Simulation summary

Task: estimate the binary-encounter-Bethe (BEB) theory on G0W0 levels//ωB97X-D3(BJ) result for gaseous GeMe3(NSi2H6) (name: (disilylamino)trimethylgermane) (remark: not checked against measurements).
Answer: electron energy at the peak of the ionisation cross section 66 eV

Task: estimate the binary-encounter-Bethe (BEB) theory on G0W0 levels//ωB97X-D3(BJ) result for gaseous InH2(NMe3) (name: dihydrido(trimethylamine)indium) (remark: not checked against measurements).
Answer: electron energy at the peak of the ionisation cross section 71 eV

Q: What does binary-encounter-Bethe (BEB) theory on G0W0 levels//ωB97X-D3(BJ) give for gaseous SiH3(NMe2) (name: (dimethylamino)silane) (remark: not checked against measurements)?
A: The electron energy at the peak of the ionisation cross section is 70 eV.

Task: estimate the binary-encounter-Bethe (BEB) theory on G0W0 levels//ωB97X-D3(BJ) result for gaseous ZnEt(OSiMe3) (name: ethyl(trimethylsiloxo)zinc) (remark: not checked against measurements).
Answer: electron energy at the peak of the ionisation cross section 76 eV